Relaxed structures from a DFT study of Au on Si's site next to interstitial Cr in Si (Fd-3m)

They can include metastable forms and reference structures, such as a clean host or a free molecule. Learned potentials proposed many of the starting structures, and made any amorphous part.

A periodic cell (AuCrSi255, net moment 3 μB), relaxed in DD-r2SCAN (8.5% exact exchange):
257
Lattice="-10.8755 10.8755 10.8755 10.8755 -10.8755 10.8755 10.8755 10.8755 -10.8755" pbc="T T T"
Si 8.165 10.866 -8.163
Si 10.826 8.115 -8.107
Si 9.47 6.788 -6.752
Si 6.798 9.516 -6.796
Si 12.228 9.496 -6.813
Si 9.516 12.228 -6.798
Si 5.434 5.441 -5.434
Si 10.865 5.428 -5.427
Si 8.128 8.156 -5.409
Si 13.59 8.152 -5.442
Si 5.437 10.876 -5.438
Si 10.881 10.866 -5.447
Si 8.157 13.588 -5.438
Si 9.511 4.074 -4.067
Si 6.777 6.8 -4.059
Si 12.231 6.794 -4.079
Si 4.075 9.519 -4.077
Si 9.514 9.516 -4.08
Si 6.794 12.236 -4.075
Si 4.072 14.958 -4.068
Si 5.443 2.723 -2.724
Si 10.878 2.715 -2.715
Si 16.313 2.719 -2.719
Si 2.715 5.441 -2.716
Si 8.152 5.441 -2.715
Si 13.594 5.436 -2.721
Si 5.425 8.16 -2.707
Si 10.874 8.157 -2.721
Si 2.718 10.879 -2.717
Si 8.156 10.876 -2.719
Si 5.434 13.596 -2.715
Si 2.722 16.332 -2.703
Si 4.079 1.378 -1.36
Si 9.523 1.359 -1.356
Si 14.956 1.358 -1.357
Si 1.359 4.079 -1.36
Si 6.796 4.086 -1.356
Si 12.237 4.078 -1.358
Si 4.072 6.799 -1.353
Si 9.516 6.8 -1.358
Si 1.357 9.518 -1.359
Si 6.795 9.519 -1.357
Si 4.073 12.239 -1.355
Si 6.786 14.958 -1.353
Si 1.353 14.97 -1.34
Si 10.878 -0.002 0.004
Si 16.316 -0.002 0
Si 2.708 2.715 0.01
Si 13.595 2.718 0.001
Si 8.196 2.758 -0.008
Si -0.002 5.437 0
Si 5.435 5.441 0.004
Si 16.312 5.436 -0.001
Si 10.888 5.451 -0.002
Si 2.718 8.16 0.001
Si 8.155 8.158 0.001
Si -0.002 10.878 0
Si 5.435 10.879 0
Si 10.873 10.875 -0.001
Si 2.714 13.599 0.004
Si 5.524 0.087 0.081
Au 2.581 18.895 0.137
Si 4.116 -1.321 1.331
Si 9.516 -1.359 1.36
Si 14.955 -1.36 1.361
Si 1.354 1.351 1.365
Si 6.877 1.439 1.397
Si 12.237 1.36 1.362
Si 17.677 1.353 1.36
Si -1.359 4.074 1.358
Si 4.078 4.079 1.36
Si 9.539 4.102 1.365
Si 14.955 4.077 1.361
Si 1.365 6.796 1.353
Si 6.797 6.799 1.362
Si 12.241 6.803 1.361
Si 4.078 9.518 1.361
Si 9.514 9.518 1.361
Si 1.355 12.236 1.363
Si 6.791 12.24 1.36
Si 4.058 14.97 1.366
Si -1.344 20.372 1.366
Si 1.242 17.555 1.477
Si 10.874 -2.719 2.72
Si 16.315 -2.719 2.72
Si 2.722 -0.016 2.701
Si 8.166 -0.005 2.733
Si 13.595 -0.001 2.721
Si -0.002 2.716 2.721
Si 5.432 2.729 2.733
Si 10.879 2.721 2.722
Si 16.314 2.713 2.715
Si 2.718 5.437 2.72
Si 8.158 5.442 2.722
Si 13.594 5.437 2.72
Si 0.012 8.159 2.706
Si 5.437 8.158 2.72
Si 10.874 8.156 2.72
Si 2.718 10.878 2.72
Si 8.15 10.877 2.715
Si -0.01 13.583 2.729
Si 5.428 13.604 2.713
Si -2.73 16.304 2.729
Si 2.677 16.264 2.768
Si 9.511 -4.077 4.078
Si 14.952 -4.075 4.078
Si 6.786 -1.365 4.074
Si 12.233 -1.358 4.08
Si 4.072 1.349 4.074
Si 9.522 1.363 4.087
Si 14.953 1.36 4.08
Si 1.361 4.074 4.078
Si 6.8 4.085 4.087
Si 12.236 4.079 4.083
Si 17.675 4.07 4.072
Si -1.336 6.791 4.055
Si 4.079 6.796 4.08
Si 9.516 6.799 4.083
Si 1.362 9.515 4.078
Si 6.797 9.516 4.08
Si -1.364 12.224 4.083
Si 4.078 12.236 4.08
Si 9.507 12.238 4.072
Si 1.35 14.908 4.124
Si 6.79 14.955 4.078
Si 4.058 17.667 4.063
Si 10.872 -5.433 5.436
Si 8.153 -2.717 5.436
Si 13.593 -2.717 5.439
Si 5.434 -0.003 5.436
Si 10.879 0.002 5.444
Si 2.72 2.716 5.436
Si 8.157 2.72 5.444
Si 13.596 2.721 5.441
Si 0.004 5.435 5.436
Si 5.439 5.442 5.444
Si 10.873 5.436 5.441
Si 16.307 5.424 5.428
Si 13.584 8.146 5.442
Si -2.68 8.165 5.398
Si 2.72 8.156 5.439
Si 8.158 8.159 5.441
Si -5.433 10.881 5.434
Si 0.003 10.872 5.442
Si 5.438 10.876 5.438
Si 10.861 10.87 5.428
Si -2.719 13.595 5.437
Si 8.15 13.595 5.437
Si 5.428 16.32 5.429
Si 2.717 13.566 5.466
Si -3.999 6.759 6.717
Si 9.507 -6.791 6.794
Si 14.95 -6.789 6.798
Si 6.791 -4.078 6.792
Si 12.232 -4.076 6.797
Si 4.073 -1.364 6.793
Si 9.514 -1.359 6.797
Si 1.359 1.353 6.792
Si 6.794 1.357 6.796
Si 12.234 1.365 6.803
Si -1.354 4.07 6.794
Si 4.078 4.077 6.797
Si 9.516 4.079 6.804
Si 1.361 6.795 6.797
Si 6.802 6.797 6.803
Si 12.229 6.792 6.806
Si -1.352 9.513 6.798
Si 4.08 9.514 6.799
Si 9.52 9.51 6.808
Si -4.076 12.237 6.795
Si 1.362 12.216 6.817
Si 6.798 12.232 6.8
Si 4.078 14.952 6.796
Si -5.351 8.076 8.07
Si 10.861 -8.146 8.162
Si 8.15 -5.434 8.155
Si 5.435 -2.719 8.154
Si 10.873 -2.718 8.157
Si 2.718 -0.002 8.154
Si 8.156 0 8.156
Si 0.004 2.713 8.155
Si 5.437 2.719 8.156
Si 10.881 2.728 8.166
Si -2.709 5.424 8.162
Si 2.72 5.436 8.157
Si 8.165 5.444 8.166
Si 0.003 8.153 8.159
Si 5.44 8.156 8.159
Si 10.893 8.16 8.172
Si -2.715 10.881 8.151
Si 2.722 10.864 8.169
Si 8.158 10.872 8.16
Si 6.797 -6.799 9.516
Si 4.078 -4.08 9.514
Si 9.514 -4.079 9.515
Si 1.357 -1.36 9.514
Si 6.795 -1.362 9.514
Si -1.362 1.36 9.516
Si 4.076 1.358 9.514
Si 9.514 1.361 9.516
Si 1.358 4.077 9.515
Si 6.798 4.077 9.516
Si -6.759 6.826 9.478
Si -1.36 6.797 9.516
Si 4.08 6.796 9.516
Si 9.531 6.791 9.536
Cr -6.79 9.524 9.509
Si -4.06 9.517 9.515
Si 1.361 9.51 9.522
Si 6.801 9.512 9.521
Si 9.52 12.224 9.522
Si 8.158 -8.16 10.874
Si 2.718 -2.719 10.872
Si 8.155 -2.72 10.874
Si 5.425 -0.012 10.872
Si -2.723 2.721 10.874
Si 2.717 2.718 10.874
Si 8.128 2.691 10.877
Si -0.002 5.437 10.876
Si 5.439 5.437 10.876
Si 10.826 5.389 10.917
Si -5.454 5.456 10.872
Si -2.723 8.146 10.886
Si 2.722 8.156 10.876
Si 8.16 8.152 10.88
Si -10.858 10.86 10.872
Si 6.797 -4.081 12.233
Si 4.072 -1.365 12.233
Si 9.516 -1.361 12.232
Si 6.777 1.34 12.232
Si 1.357 1.36 12.233
Si 9.47 4.033 12.244
Si -1.365 4.079 12.233
Si 4.077 4.078 12.232
Si -4.087 6.792 12.24
Si 1.357 6.803 12.229
Si 6.797 6.794 12.239
Si 8.158 -5.44 13.59
Si 5.435 -2.722 13.591
Si 2.715 -0.002 13.591
Si 8.152 -0.003 13.591
Si -0.003 2.721 13.59
Si 5.434 2.715 13.591
Si -2.723 5.436 13.596
Si 2.72 5.451 13.581
Si -5.454 8.16 13.576
Si 6.796 -1.363 14.946
Si 4.074 1.359 14.946
Si 1.353 4.102 14.93
Si 4.078 -4.078 14.954
Si 1.359 -1.359 14.954
Si 6.786 4.074 14.958
Si 2.727 2.758 16.274
Si 1.321 1.439 17.593
Si 4.079 -1.358 17.654
Si 2.637 0.087 18.945
Si 1.387 -1.321 20.353

A periodic cell (AuCrSi255, charge -1, net moment 4 μB), relaxed in DD-r2SCAN (8.5% exact exchange):
257
Lattice="-10.8755 10.8755 10.8755 10.8755 -10.8755 10.8755 10.8755 10.8755 -10.8755" pbc="T T T"
Si 9.518 9.515 -9.513
Si 10.88 8.158 -8.153
Si 8.156 10.871 -8.153
Si 9.516 6.808 -6.787
Si 9.515 12.219 -6.781
Si 10.877 5.441 -5.436
Si 8.152 8.161 -5.433
Si 10.881 10.867 -5.43
Si 8.156 13.591 -5.434
Si 9.516 4.082 -4.078
Si 6.789 6.801 -4.076
Si 12.241 6.802 -4.08
Si 9.515 9.515 -4.077
Si 6.79 12.233 -4.079
Si 4.099 14.978 -4.082
Si 5.434 2.723 -2.72
Si 10.875 2.722 -2.719
Si 8.152 5.441 -2.72
Si 13.599 5.443 -2.72
Si 5.425 8.161 -2.723
Si 10.878 8.161 -2.723
Si 8.152 10.871 -2.723
Si 5.43 13.592 -2.721
Si 2.719 16.314 -2.719
Si 9.517 1.363 -1.357
Si 1.373 4.066 -1.362
Si 6.794 4.079 -1.359
Si 12.237 4.086 -1.363
Si 4.065 6.801 -1.363
Si 9.514 6.808 -1.37
Si 6.789 9.514 -1.363
Si 4.06 12.225 -1.371
Si 9.516 12.225 -1.37
Si 6.794 14.948 -1.364
Si 0.004 -0.002 0.004
Si 5.444 0 0.005
Si 10.877 0.003 0.002
Si 2.729 2.712 0.004
Si 8.155 2.721 0.002
Si 13.598 2.723 -0.008
Si 19.035 2.71 0.002
Si 5.431 5.442 -0.004
Si 10.874 5.456 -0.018
Si 2.702 8.167 -0.014
Si 8.152 8.158 -0.003
Si 5.426 10.873 -0.008
Si 2.715 13.594 -0.006
Si 8.156 13.579 -0.016
Si 0.036 5.354 0.084
Si 9.518 4.104 1.334
Si 6.793 12.226 1.348
Si 9.52 -1.358 1.364
Si 6.81 1.35 1.37
Si 1.367 1.353 1.366
Si 12.242 1.369 1.352
Si 17.674 1.355 1.358
Si -1.367 4.034 1.403
Si 4.086 4.074 1.364
Si 14.956 4.079 1.358
Si 1.373 6.799 1.372
Si 6.794 6.797 1.359
Si 12.237 6.801 1.352
Si -1.35 9.525 1.359
Si 4.07 9.512 1.355
Si 9.516 9.515 1.356
Si 1.357 12.237 1.359
Si -1.364 14.976 1.379
Si 4.076 14.952 1.353
Si 1.355 17.673 1.353
Si 5.445 -2.712 2.714
Si 10.878 -2.711 2.731
Si 16.305 -2.717 2.721
Si 2.733 -0.002 2.724
Si 8.174 -0.001 2.737
Si 13.626 0.002 2.682
Si 0.007 2.692 2.746
Si 5.449 2.715 2.723
Si 16.319 2.72 2.718
Si 10.877 2.757 2.681
Si -2.716 5.436 2.728
Si 2.729 5.434 2.726
Si 8.155 5.436 2.717
Si 13.598 5.446 2.715
Si 0 8.156 2.72
Si 5.434 8.158 2.716
Si 10.875 8.157 2.716
Si 2.716 10.874 2.716
Si 8.155 10.875 2.714
Si -0.003 13.598 2.718
Si 5.434 13.584 2.709
Si -2.72 16.33 2.734
Si 2.711 16.311 2.709
Si 12.26 -1.316 4.041
Si 9.556 1.396 4.041
Si 14.936 -4.066 4.088
Si 1.368 -1.359 4.081
Si 6.826 -1.393 4.09
Si 17.666 -1.359 4.081
Si 4.102 1.349 4.089
Si 14.955 1.367 4.071
Si -4.076 4.079 4.082
Si 1.367 4.072 4.085
Si 6.81 4.068 4.088
Si 12.242 4.086 4.069
Si -1.354 6.797 4.082
Si 4.085 6.795 4.083
Si 9.517 6.795 4.075
Si -4.076 9.519 4.081
Si 1.36 9.515 4.079
Si 6.797 9.514 4.075
Si 12.222 9.515 4.089
Si -1.362 12.238 4.078
Si 4.076 12.229 4.076
Si 6.799 14.941 4.059
Si -4.083 14.965 4.087
Si 1.356 14.953 4.078
Si 4.069 17.676 4.058
Si 16.302 -5.429 5.44
Si 8.181 -2.776 5.419
Si 2.731 -2.717 5.441
Si 13.563 -2.701 5.433
Si 5.482 -0.005 5.442
Si 16.304 0.001 5.436
Si 10.952 0.084 5.354
Si 2.733 2.713 5.44
Si 8.174 2.7 5.439
Si 13.626 2.755 5.435
Si 0.004 5.434 5.44
Si 5.444 5.433 5.438
Si 10.877 5.436 5.434
Si -5.422 5.454 5.44
Si -2.713 8.161 5.439
Si 2.72 8.155 5.438
Si 8.156 8.155 5.434
Si -5.438 10.878 5.44
Si -0.007 10.871 5.436
Si 5.438 10.874 5.436
Si 10.868 10.877 5.442
Si -2.721 13.599 5.439
Si 2.699 13.573 5.434
Si 5.366 16.246 5.398
Si 6.746 -4.161 6.687
Au 9.568 -1.235 6.672
Si 14.946 -6.792 6.802
Si 12.193 -4.059 6.804
Si 4.105 -1.353 6.791
Si 14.937 -1.356 6.794
Si 6.826 1.347 6.831
Si 1.368 1.356 6.797
Si 12.26 1.397 6.754
Si -1.357 4.075 6.798
Si 4.08 4.082 6.802
Si 9.52 4.073 6.796
Si -4.068 6.807 6.799
Si 1.358 6.8 6.799
Si 6.8 6.794 6.797
Si 12.234 6.795 6.796
Si -6.796 9.516 6.798
Si -1.361 9.518 6.8
Si 4.079 9.515 6.797
Si 9.515 9.514 6.795
Si -4.079 12.238 6.799
Si 1.347 12.224 6.798
Si 6.8 12.233 6.794
Si 4.047 14.92 6.801
Si 13.577 -5.424 8.146
Si 13.563 0.005 8.139
Si 10.878 2.706 8.149
Si 10.876 -8.158 8.157
Si 8.158 -5.453 8.151
Cr 8.146 -2.765 8.204
Si 5.456 -2.718 8.156
Si 10.82 -2.743 8.182
Si 2.731 -0.003 8.155
Si 8.182 0.018 8.214
Si 0.005 2.715 8.155
Si 5.446 2.723 8.15
Si -2.717 5.436 8.157
Si 2.718 5.441 8.155
Si 8.16 5.435 8.154
Si -5.435 8.159 8.158
Si -0.001 8.158 8.158
Si 5.44 8.155 8.155
Si 10.874 8.155 8.155
Si -8.156 10.876 8.158
Si -2.719 10.879 8.159
Si 2.718 10.874 8.156
Si 8.162 10.875 8.152
Si 5.44 13.59 8.154
Si 6.801 -6.8 9.518
Si 4.096 -4.077 9.515
Si 1.365 -1.358 9.512
Si 12.194 -1.366 9.497
Si 4.069 1.38 9.512
Si 9.498 1.388 9.543
Si 1.355 4.085 9.515
Si 6.797 4.083 9.52
Si 12.228 4.074 9.508
Si -6.799 6.797 9.513
Si -1.361 6.798 9.517
Si 4.077 6.8 9.516
Si 9.514 6.796 9.515
Si -4.076 9.517 9.519
Si 1.359 9.518 9.518
Si 6.808 9.514 9.507
Si 12.234 9.515 9.513
Si -6.79 12.23 9.518
Si 4.082 12.234 9.512
Si 9.614 -4.169 9.607
Si 6.746 -1.25 9.6
Si 5.445 -5.44 10.878
Si 2.723 -2.718 10.871
Si 8.158 -2.714 10.892
Si 0.002 -0.002 10.872
Si 5.366 0.04 10.943
Si 10.87 0.015 10.87
Si 2.711 2.729 10.878
Si 8.161 2.749 10.898
Si -5.438 5.438 10.871
Si -0.002 5.44 10.876
Si 5.438 5.442 10.875
Si 10.873 5.437 10.873
Si -8.158 8.158 10.872
Si -2.716 8.159 10.879
Si 2.719 8.157 10.875
Si 8.158 8.156 10.877
Si 5.453 10.873 10.859
Si 6.801 -4.08 12.238
Si 1.356 1.36 12.235
Si 6.799 1.379 12.247
Si -1.364 4.059 12.212
Si 4.076 4.085 12.237
Si -4.079 6.794 12.23
Si 1.352 6.806 12.239
Si 6.794 6.802 12.241
Si -6.796 9.511 12.231
Si 4.099 9.52 12.21
Si 4.047 -1.363 12.269
Si 5.44 -2.716 13.599
Si 2.699 0.003 13.615
Si 8.155 0.002 13.594
Si -0.003 2.72 13.591
Si 5.434 2.729 13.604
Si -2.715 5.415 13.564
Si 2.715 5.444 13.595
Si -1.378 6.77 14.925
Si 4.082 -4.074 14.955
Si -1.362 1.36 14.951
Si 4.076 1.362 14.96
Si 1.357 4.079 14.952
Si 2.718 -2.718 16.315
Si -2.721 2.719 16.311
Si 2.716 2.722 16.314
Si -0.005 5.444 16.298
Si 1.359 1.359 17.673
Si -1.35 4.079 17.663
Si -1.354 1.356 20.392

A periodic cell (AuCrSi255, charge +1, net moment 2 μB), relaxed in r2SCAN:
257
Lattice="-10.8885 10.8885 10.8885 10.8885 -10.8885 10.8885 10.8885 10.8885 -10.8885" pbc="T T T"
Si 8.155 10.899 -8.155
Si 10.809 8.113 -8.087
Si 9.463 6.756 -6.741
Si 10.897 5.428 -5.43
Si 8.139 8.176 -5.418
Si 9.522 4.074 -4.075
Si 14.969 4.083 -4.085
Si 6.79 6.798 -4.069
Si 12.248 6.805 -4.078
Si 9.526 9.524 -4.074
Si 6.806 12.243 -4.084
Si 10.889 2.717 -2.718
Si 16.328 2.722 -2.723
Si 2.722 5.445 -2.723
Si 8.165 5.443 -2.718
Si 13.611 5.443 -2.721
Si 5.437 8.169 -2.715
Si 10.889 8.164 -2.717
Si 2.72 10.889 -2.722
Si 8.165 10.887 -2.717
Si 5.446 13.604 -2.724
Si 14.968 1.361 -1.362
Si 1.359 4.087 -1.361
Si 6.804 4.081 -1.359
Si 12.247 4.083 -1.361
Si 4.08 6.804 -1.358
Si 9.526 6.803 -1.358
Si 1.36 9.528 -1.361
Si 6.804 9.526 -1.358
Si 4.083 12.247 -1.362
Si 1.369 14.976 -1.36
Si 5.435 0.001 0.003
Si 10.887 -0.001 0.001
Si 2.733 2.724 -0.011
Si 8.169 2.723 -0.001
Si 13.608 2.722 0
Si 0 5.449 -0.002
Si 5.445 5.445 -0.001
Si 10.889 5.444 0.001
Si 2.723 8.169 -0.001
Si 8.166 8.166 0.002
Si 0 10.889 0.001
Si 5.444 10.889 0.001
Si 2.723 13.609 -0.001
Si -0.002 16.34 0.003
Cr 1.353 -1.354 1.368
Si 20.385 -1.36 1.363
Si 4.081 -1.338 1.385
Si 1.358 1.39 1.363
Si 6.81 1.359 1.359
Si 12.247 1.361 1.36
Si 17.684 1.361 1.359
Si 4.082 4.088 1.362
Si 9.528 4.083 1.362
Si 14.968 4.084 1.36
Si 1.364 6.808 1.357
Si 6.805 6.805 1.363
Si 12.248 6.805 1.363
Si -1.362 9.528 1.36
Si 4.082 9.528 1.362
Si 9.526 9.526 1.363
Si 1.362 12.249 1.36
Si 6.804 12.249 1.362
Si -1.361 14.966 1.359
Si 4.081 14.976 1.352
Si 1.336 17.694 1.385
Si 5.435 -2.72 2.723
Si 10.887 -2.722 2.722
Si 8.167 -0.002 2.721
Si 13.606 -0.008 2.715
Si -0.011 2.732 2.733
Si 5.46 2.736 2.713
Si 10.887 2.723 2.722
Si 16.327 2.722 2.722
Si -2.723 5.449 2.721
Si 2.723 5.449 2.721
Si 8.17 5.447 2.721
Si 13.608 5.444 2.723
Si 0.007 8.17 2.714
Si 5.444 8.167 2.721
Si 10.888 8.166 2.723
Si -2.724 10.888 2.722
Si 2.721 10.889 2.722
Si 8.165 10.888 2.723
Si 0.001 13.608 2.721
Si 5.439 13.614 2.719
Si 2.719 16.34 2.723
Si 2.774 0.078 2.8
Si 14.968 -4.085 4.084
Si 1.358 -1.36 4.113
Si 6.81 -1.364 4.082
Si 12.247 -1.362 4.084
Si 17.684 -1.364 4.084
Si 14.97 1.347 4.07
Si -1.367 1.366 4.088
Si 4.131 1.424 4.147
Si 9.528 1.36 4.083
Si 1.363 4.092 4.084
Si 6.813 4.091 4.088
Si 12.248 4.083 4.084
Si -1.348 6.806 4.07
Si 4.084 6.808 4.084
Si 9.53 6.806 4.085
Si -4.084 9.527 4.083
Si 1.361 9.529 4.083
Si 6.804 9.528 4.082
Si -1.361 12.247 4.083
Si 4.082 12.251 4.08
Si 1.362 14.966 4.082
Si 10.889 -5.441 5.44
Si 16.328 -5.446 5.445
Si 2.733 -2.734 5.447
Si 8.169 -2.724 5.446
Si 13.608 -2.723 5.444
Si 10.887 0 5.445
Si 16.327 -0.001 5.445
Si -2.728 2.726 5.449
Si 8.17 2.722 5.444
Si 13.606 2.702 5.424
Si 0 5.449 5.445
Si 5.444 5.448 5.445
Si 10.891 5.448 5.449
Si -2.702 8.17 5.424
Si 2.722 8.167 5.444
Si 8.164 8.165 5.441
Si -5.449 10.885 5.448
Si -0.001 10.888 5.445
Si 5.44 10.887 5.44
Si -2.723 13.605 5.444
Si 2.723 13.607 5.446
Si -0.011 0.01 5.455
Si 5.46 -0.01 5.459
Si 2.711 2.748 5.47
Si 9.522 -6.798 6.796
Si 14.969 -6.808 6.806
Si 6.804 -4.082 6.804
Si 12.247 -4.083 6.805
Si 4.082 -1.36 6.81
Si 9.528 -1.361 6.806
Si 14.967 -1.363 6.806
Si 1.363 1.361 6.814
Si 6.813 1.366 6.813
Si 12.248 1.361 6.806
Si 14.978 4.049 6.771
Si -1.355 4.081 6.804
Si 4.089 4.097 6.82
Si 9.531 4.083 6.806
Si -4.049 6.797 6.771
Si 1.362 6.808 6.806
Si 6.806 6.807 6.806
Si 12.258 6.806 6.81
Si -6.807 9.518 6.81
Si -1.362 9.528 6.806
Si 4.082 9.528 6.805
Si 9.528 9.525 6.8
Si -4.084 12.244 6.806
Si 1.36 12.248 6.806
Si 6.797 12.254 6.797
Si 13.62 5.406 8.128
Si -5.407 8.155 8.128
Si 8.165 -5.441 8.166
Si 5.445 -2.724 8.168
Si 10.889 -2.722 8.166
Si 2.723 -0.002 8.172
Si 8.17 -0.001 8.17
Si 0 2.722 8.171
Si 5.444 2.722 8.17
Si 10.891 2.726 8.171
Si -2.716 5.442 8.164
Si 8.164 5.44 8.163
Si 2.718 5.451 8.173
Si -0.001 8.167 8.166
Si 5.442 8.165 8.165
Si 10.887 8.169 8.175
Si -8.17 10.889 8.175
Si -2.727 10.885 8.171
Si 2.72 10.887 8.166
Si 8.151 10.879 8.15
Si -5.441 13.611 8.163
Si -6.685 6.684 9.406
Si 9.463 -9.464 9.479
Si 6.79 -6.791 9.521
Si 4.08 -4.081 9.527
Si 9.526 -4.081 9.526
Si 1.364 -1.366 9.53
Si 6.805 -1.36 9.528
Si -1.349 1.347 9.528
Si 4.084 1.361 9.53
Si 9.53 1.362 9.528
Si -4.05 4.049 9.52
Si 1.362 4.083 9.531
Si 6.806 4.083 9.529
Si -1.359 6.804 9.527
Si 4.083 6.808 9.53
Si 9.527 6.799 9.522
Si -4.089 9.518 9.529
Si 1.359 9.528 9.528
Si 6.8 9.528 9.528
Si -6.8 12.248 9.522
Si -1.363 12.246 9.528
Si 10.809 -10.81 10.835
Au -8.043 8.041 10.764
Si 8.14 -8.141 10.899
Si 5.437 -5.438 10.892
Si 2.723 -2.724 10.892
Si 8.166 -2.721 10.888
Si 0.007 -0.008 10.892
Si 5.444 -0.002 10.889
Si -2.703 2.701 10.892
Si 2.722 2.721 10.89
Si 8.164 2.719 10.887
Si -5.407 5.406 10.878
Si -0.001 5.444 10.89
Si 5.442 5.442 10.887
Si -2.722 8.165 10.887
Si 2.718 8.165 10.887
Si 8.163 8.154 10.877
Si 5.438 10.887 10.887
Si 9.526 -6.796 12.247
Si 6.804 -4.08 12.248
Si -1.362 4.083 12.25
Si -4.089 6.806 12.241
Si -1.361 9.526 12.248
Si 4.079 9.523 12.246
Si 4.082 -1.361 12.251
Si 1.361 1.361 12.251
Si 6.804 1.359 12.25
Si 4.082 4.082 12.251
Si 1.359 6.805 12.25
Si 6.8 6.805 12.251
Si 5.444 -2.721 13.611
Si 2.721 -0.001 13.611
Si -0.001 2.723 13.611
Si 5.44 2.717 13.61
Si -2.727 5.448 13.607
Si 2.721 5.444 13.609
Si 8.151 5.428 13.601
Si 5.438 8.164 13.61
Si 6.806 -6.807 14.965
Si 4.083 -4.084 14.969
Si 1.362 -1.363 14.971
Si -1.361 1.36 14.97
Si 4.082 1.357 14.973
Si -4.084 4.083 14.967
Si 1.36 4.083 14.97
Si 6.797 4.074 14.977
Si -6.8 6.799 14.971
Si -1.363 6.805 14.968
Si 5.446 -5.447 16.326
Si 2.723 -2.724 16.332
Si 0.001 -0.002 16.331
Si -2.723 2.722 16.328
Si 2.723 2.723 16.33
Si -5.441 5.44 16.334
Si 1.362 1.359 17.688
Si 0.009 2.736 19.039
Si 1.337 -1.338 20.417
